Computed values

## Al5Ag2Ti (I4/mmm, No. 139)
BEEF-vdW results
electronic DOS in a window of about ±0.2 eV centered on the Fermi energy: 0.278 states/eV per atom

## InTi5 (Cmmm, No. 65)
AM05 results
electronic DOS in a window of about ±0.2 eV centered on the Fermi energy: 1.382 states/eV per atom

## CoCr8 (I4/mmm, No. 139), ε = +2.4% along [100], all other strain components zero
PBEsol results
electronic DOS in a window of about ±0.2 eV centered on the Fermi energy: 0.997 states/eV per atom
spin polarization around the Fermi energy: 14.17 %
maximum local spin moment: 1.352 μ_B
energy difference ΔE with respect to the unstrained lattice: 8.599 meV atom⁻¹
uniaxial stress σ (positive in tension): 10.01 GPa

## YGe2 (I41/amd, No. 141), fixed YSi2 cell
GAM results
electronic DOS in a window of about ±0.2 eV centered on the Fermi energy: 0.360 states/eV per atom